First-principles data

formula, space group, system, theory, remark, highest Γ-point phonon frequency [1/cm]
ordered IrSbSe0.75S0.25, R3, same cell size and shape as Ir4Bi4Se3S, PET-OMAD-S (machine-learned potential), without LO-TO splitting, 316